First-principles data

Q: What does CHGNet 0.3.0 (machine-learned potential) give for CuGe3Te4 in Cmmm, orthorhombic (+0.8% uniaxial strain parallel to [001])?
A: The cell volume per atom is 25.4 A^3/atom.

Q: What does PET-OMat-S (machine-learned potential) give for LaYH6O6 in P-6, hexagonal?
A: The cell volume per atom is 9.6 A^3/atom.

Task: estimate the DFT (PBEsol) result for CuInAsCl in I212121 (-1% biaxial strain in the (100) plane) (remark: doubtful).
Answer: DOS near E_F (about ±0.2 eV) 0.017 states/eV per atom

Task: estimate the DFT (PBEsol) result for Sc2Pd3Al3 in P-4m2, tetragonal (biaxially strained by +2.25% in the (001) plane).
Answer: a 4.002 Å, c 8.179 Å, density 6.212 g/cm3, mean nearest-neighbor separation 2.825 Å, d_min(Sc–first shell) 2.821 Å and longest Sc bond length in the first coordination shell 2.902 Å

Task: estimate the MEAM (force field) result for Mn2CoNi in Pmmm, orthorhombic (biaxially strained by +2.25% in the (100) plane).
Answer: cell volume per atom 11.8 A^3/atom

Task: estimate the GFN1-xTB (tight binding) result for ScTi3N4 in Pm-3m.
Answer: G_H 84.56 GPa, Young's modulus (Voigt–Reuss–Hill average) 218.5 GPa, c11 291.7 GPa, c12 117.0 GPa, c44 82.75 GPa and Poisson's ratio (Hill) 0.292

Task: estimate the GFN1-xTB (tight binding) result for Ti6CN5 in C2/m (+3% biaxial strain in the (001) plane, other dimensions held).
Answer: E_strain 29.41 meV per atom and mean in-plane normal stress in the tension-positive convention 14.21 GPa

Q: What does CHGNet 0.3.0+D3(BJ) (machine-learned potential) give for HfSnSi2O8 in Pm, monoclinic (biaxially strained by +1% in the (001) plane)?
A: The cell volume per atom is 10.1 A^3/atom.

Q: What does PET-OMat-S (machine-learned potential) give for TaHfC2 in P4/mmm, tetragonal (at a pressure of 5 GPa)?
A: The cell volume per atom is 11.6 A^3/atom.

Task: estimate the DFT (PBEsol) result for MgLa2TiO6 in P2_1/c, monoclinic (uniaxial [100] strain of +1.6%, laterally clamped).
Answer: electron band mass 2.10 m_0

Q: What does DFT (PBEsol) give for AuPdIn in P6_3/mmc, hexagonal?
A: The density is 13.43 g/cm3, the mean nearest-neighbor separation is 2.711 Å, the a is 4.614 Å, the c is 5.611 Å and the mean distance d_avg of the 11 nearest atoms from the Pd site is 2.879 Å.

Task: estimate the MACE-MPA-0 (machine-learned potential) result for ordered Ba0.5Ca0.5TiO3 in P4mm, tetragonal (+3% equibiaxial strain in (001), other strain components zero).
Answer: E_strain 25.13 meV per atom and mean in-plane normal stress in the tension-positive convention 9.674 GPa

Task: estimate the HSE06@PBE result for a 2D form of Hf2N2FBr.
Answer: calculated lowest direct bandgap 3.716 eV

Task: estimate the DFT (r2SCAN) result for TaVMoO8 in Cm, monoclinic (biaxially strained by -4.5% in the (100) plane).
Answer: longest Mo bond length in the first coordination shell 2.069 Å and out-of-plane strain normal to (100) 3.638 %

Task: estimate the DFT (PBE) result for ordered Ge0.5Si0.5O2 in Pmmm, orthorhombic.
Answer: calculated lowest direct bandgap 2.621 eV

Q: What does MACE-MPA-0 (machine-learned potential) give for ordered In0.75Al0.125Ga0.125S in Amm2, orthorhombic (biaxially strained by +1.2% in the (010) plane)?
A: The E_strain is 1.267 meV per atom and the mean in-plane normal stress in the tension-positive convention is 0.626 GPa.

Task: estimate the DFT (LDA) result for GaBNP in P-6m2, hexagonal (remark: without LO-TO splitting).
Answer: highest optical phonon frequency at Γ 987 1/cm

Q: What does LAK give for ordered In0.5Sc0.5N in P3m1, trigonal (remark: without LO-TO splitting)?
A: The highest optical phonon frequency at Γ is 578 1/cm.

Q: What does DFT (PBE) give for NbTiO4 in Cmmm, orthorhombic?
A: The cell volume per atom is 11.3 A^3/atom.

Q: What does DFT (r2SCAN) give for Zr3Al3C5 in P6_3/mmc, hexagonal (+1% uniaxial strain parallel to [0001])?
A: The cell volume per atom is 12.3 A^3/atom.

Task: estimate the PBEsol+D3 result for GaBP2 in R3m, rhombohedral (biaxially strained by -4.5% in the (0001) plane).
Answer: lowest Γ-point phonon frequency excluding acoustic modes (imaginary reported as negative) 107.0 1/cm

Task: estimate the DFT (PBE) result for fluorite zirconium oxide (at a pressure of 6 GPa).
Answer: a 5.061 Å, density 6.312 g/cm3, mean nearest-neighbor separation 2.192 Å, d_min(Zr–first shell) 2.192 Å, longest Zr bond length in the first coordination shell 2.192 Å and relative volume change -2.369 %
In experiments on ZrO2 (cubic, Fm-3m) at ambient pressure, a = 5.09 Å (high-temperature phase) and the density is 5.9 g/cm³ (stabilised with CaO).

Task: estimate the DFT (PBE) result for WGeSi in Cmmm, orthorhombic (biaxially strained by -2.4% in the (001) plane).
Answer: longest Si bond length in the first coordination shell 2.704 Å and out-of-plane strain normal to (001) 0.879 %

Task: estimate the DFT (LDA) result for CrW2CN2 in Imm2, orthorhombic (remark: not the ground state; doubtful: it includes the strain energy of another functional's geometry).
Answer: formation energy per atom -0.26 eV per atom

Q: What does PET-OMat-S (machine-learned potential) give for Ti4NbN5 in I4/m, tetragonal (biaxially strained by +1.5% in the (001) plane)?
A: The E_strain is 7.898 meV per atom and the mean in-plane normal stress in the tension-positive convention is 8.202 GPa.

Task: estimate the DFT (PBEsol) result for SrGeSe3 in R32 (remark: doubtful).
Answer: DOS near E_F (about ±0.2 eV) 0.329 states/eV per atom

Task: estimate the PBEsol+D3(BJ)+SOC result for ordered Mg0.5Zn0.5S0.25Se0.75 in P3m1, trigonal.
Answer: calculated band gap 1.66 eV

Q: What does PET-OMat-S (machine-learned potential) give for Hf5NbN6 in P2/m, monoclinic (remark: without LO-TO splitting)?
A: The highest optical phonon frequency at Γ is 528 1/cm.

Q: What does DFT (PBEsol) give for TaNb2C3 in P-3m1?
A: The cell volume per atom is 11.0 A^3/atom.

Q: What does DFT (PBE) give for SnMoO4 in Cmmm, orthorhombic (+1.5% equibiaxial strain in (001), other strain components zero)?
A: The mean nearest-neighbor separation is 2.066 Å, the d_min(Sn–first shell) is 2.111 Å and the longest Sn bond length in the first coordination shell is 2.150 Å.

Task: estimate the DFT (PBEsol) result for rorisite (CaFCl) (at a pressure of 10 GPa).
Answer: lowest Γ-point phonon frequency excluding acoustic modes (imaginary reported as negative) 166.6 1/cm, ⟨ε_∞⟩ 3.329, n_∞ (orientational average) 1.825 and optical birefringence (extraordinary minus ordinary) -0.034
In the lab, CaFCl (rorisite, P4/nmm) at ambient pressure shows a refractive index of 1.635 (at 589 nm, along c).

Task: estimate the DFT (PBE) result for ordered Ga0.75Al0.25As in P-4m2, tetragonal (biaxially strained by -1% in the (001) plane).
Answer: cell volume per atom 23.4 A^3/atom